Formula, Symmetry, Case, Method, Remark, "Change in relaxed cleavage energy per germanium atom (energy of segregation from the crystal to the cleaved surface, negative means embrittlement) [eV]", Relative change in relaxed work of separation with respect to the pure crystal [%], Relaxed W_sep (total for the two surfaces) [J m-2]
hexagonal aluminum nitride, "P6_3mc, hexagonal", "(10-10) cleavage through a layer of substitutional Ge on Al sites, wurtzite phase, Ge areal density 1.62 nm⁻², i.e. 1 per 4 in-plane primitive cells, no net charge, cleavage between atomic layers separated by 1.79 Å, mixed Al/N termination on each side", r2SCAN+rVV10 on r2SCAN geometries, not checked against measurements; may depend on the slab's thickness, -2.93, -14.5, 4.48